First-principles data

With DFT-PBEsol, we obtain for a cadmium substitutional on chromium in magnesium chromite (MgCr2O4) [I4_1/amd] (1 in 8) (remark: doubtful: the moment doesn't fit the electron count, so bands are partly filled on this k-mesh) a net spin magnetisation per cell of 2.549 Bohr magnetons and a highest spin magnetic moment among all atomic sites of 2.663 Bohr magnetons.
With DFT-PBEsol, we obtain for the (11-20) surface of Ca2MgIn6 [P-3m1] (9.6 Å film) a surface energy per unit area of 0.73 J m-2.
With LDA (VWN), we obtain for Ag4Al3 (101) [I4/mmm] (8.5 Å film) a density of states within about 0.2 eV of the Fermi energy of 0.346 states/eV per atom.
Calculations on a phosphorus substitutional on selenium in a sheet of Ta2BSe2 (1 in 14) with DFT-HSE06 (remark: doubtful) yield an E_vac − EF of 5.26 eV.
Calculations on a neutral tin-on-hafnium antisite in Hf2Fe3Sn [P6_3/mmc] (36-atom cell) with DFT-PBEsol yield a density of states within about 0.4 eV of the Fermi energy of 0.687 states/eV per atom, a spin polarization near EF of -13.11 %, a net spin magnetisation per cell of 24.98 Bohr magnetons and a highest spin magnetic moment among all atomic sites of 1.669 Bohr magnetons.
With DFT-HSE06, we obtain for CaBiO2I (110) [Cmcm] (5.2 Å film) an EA of 1.65 eV.
With PET-OMat-S (machine-learned potential), we obtain for Nb3Mo2Ru [Cmmm] a lowest zone-center optical phonon frequency (negative if imaginary) of 124.6 cm^-1.
With DFT-HSE06, we obtain for Mg6InGa5 (010) [C2/m] (6.4 Å film) (remark: doubtful: it includes the strain energy of another functional's geometry) a surface energy per unit area of 0.74 J m-2.
Calculations on a (110) slab of lithium gallate (LiGaO2) [I-42d] (6.3 Å film) with DFT-r2SCAN yield a calculated energy band gap of 3.27 eV. When bulk LiGaO2 (Pna21) is measured, the band gap is 5.2 eV.
With r2SCAN+SOC, we obtain for ScZrP2 (11-20) [R-3m] (5.5 Å film) (remark: doubtful: it includes the strain energy of another functional's geometry) a surface energy per unit area of 1.72 J m-2.
With DFT-PBEsol, we obtain for a neutral Ga vacancy in Ba3Ga2Si2 [Immm] (35-atom cell, from the pure elements) an E_form of 1.85 eV.
Calculations on Cs4BeP2 (10-10) [R-3m] (8.6 Å film) with DFT-PBEsol yield an ionisation energy of 1.58 eV.
Calculations on a neutral missing calcium atom in ordered Sr0.5Ca0.5RuGe [P4mm] (24-atom cell) with DFT-r2SCAN yield a density of states within about 0.4 eV of the Fermi energy of 0.498 states/eV per atom.
Calculations on a neutral mercury-on-selenium antisite (next to 3 Hg and 1 Zn) in ordered Cd0.125Hg0.75Zn0.125Se [P-42m] (32-atom cell, from the pure elements) with PET-OMat-S (machine-learned potential) yield an E_form of 1.58 eV.
With DFT-r2SCAN, we obtain for an indium substitutional on magnesium (4-fold site) in Mg9Si5 [P6_3/m] (1 in 18) a density of states within about 0.4 eV of the Fermi energy of 0.208 states/eV per atom.
With DFT-PBEsol, we obtain for a phosphorus substitutional on oxygen (site 2 of 2) in LaScBi2O6 [R3] (1 in 24) a net spin magnetisation per cell of 1 Bohr magnetons and a highest spin magnetic moment among all atomic sites of 0.298 Bohr magnetons.
Calculations on Ag5Zn2Ga4 [C2/m] with DFT (LDA) yield a density of states within about 0.4 eV of the Fermi energy of 0.286 states/eV per atom.
With SCAN, we obtain for a neutral missing aluminum atom (site 1 of 6) in GaAl6N3P4 [R3m] (42-atom cell) (remark: doubtful) a net spin magnetisation per cell of 0.375 Bohr magnetons and a highest spin magnetic moment among all atomic sites of 0.058 Bohr magnetons.
With DFT (LDA), we obtain for Ba5Zn4Ga [P4/mmm] a density of states within about 0.2 eV of the Fermi energy of 0.638 states/eV per atom.
Calculations on a cadmium substitutional on zinc in Pt5PdZn2 [Pbam] (1 in 8) with DFT-r2SCAN yield a ΔE_sub of 0.52 eV.
With DFT (LDA), we obtain for Nb2Co2In (100) [P4/mbm] (10.5 Å film) (remark: doubtful: it includes the strain energy of another functional's geometry) a surface energy per unit area of 2.44 J m-2.
With DFT-HSE06, we obtain for SrZnSn2 (010) [P2_1/m] (11.3 Å film) (remark: doubtful: it includes the strain energy of another functional's geometry) a surface energy per unit area of 0.58 J m-2.
With DFT-HSE06, we obtain for a neutral missing lanthanum atom (site 1 of 2) in Ca3La3Pd4 [C2] (30-atom cell, from the pure elements) (remark: doubtful: it includes the strain energy of another functional's geometry) an E_form of 2.30 eV.
With MACE-MPA-0 (machine-learned potential), we obtain for Co substituting for Ni in Ti2NiB2 [P4/mbm] (1 in 8) a ΔE_sub of -0.19 eV.